{"compound": "Zr₂Rb₂KCsF₁₂", "space_group": "P3m1", "method": "DFT-PBEsol", "energy of mixing ΔE_mix (reference states: CsRbZrF₆ and KRbZrF₆, both in space group P3̄m1) [meV/atom]": 1.319}